{"formula": "Cu2Si", "sg": "P-62m", "case": "neutral H interstitial, 27-atom cell", "xc": "HSE12s", "density of states within about 0.4 eV of the Fermi energy [states/eV per atom]": 0.200}
{"formula": "VAu3", "sg": "P4/nmm", "xc": "DFT (PBEsol)", "lattice parameter a [angstrom]": 3.107, "cell parameter along the c axis [angstrom]": 13.34, "ρ_calc [g cm⁻³]": 16.55, "mean nearest-neighbor separation [angstrom]": 2.717, "shortest interatomic distance d_min [angstrom]": 2.500}